formula, functional, "dTS(B-H), breaking bond [angstrom]", "imaginary frequency of the transition state (magnitude, rigid slab) [cm^-1]", Bader charge on the adsorbate in the transition state (net) [e], ZPE(TS) − ZPE(reactant state) [eV]
elementary step BHCl2* + * → BCl2* + H* on Cu(111), rev-vdW-DF2, 1.92, 737, -0.39, -0.12
BH2OC(CF3)(CHC(CF3)(O))* → BHOC(CF3)(CHC(CF3)(O))* + H* on Rh(211), rev-vdW-DF2, 1.75, 248, -0.53, -0.02
elementary step BHF* + * → BF* + H* on Mo(321), rev-vdW-DF2, 1.44, 70, -0.76, -0.05
the reaction BH3* → BH2* + H* on Ru(10-15), rev-vdW-DF2, 1.84, 399, -0.38, -0.05